First-principles data

formula	symmetry	case	functional	result
Na₂CsF₃	Immm, no. 71	(010) face, thickness t = 4.6 Å	DFT (r2SCAN)	E_surf 0.32 J/m2
VTa₄Ge₃	I4/mcm, no. 140	-	DFT (PBEsol)	formation enthalpy -0.44 eV atom⁻¹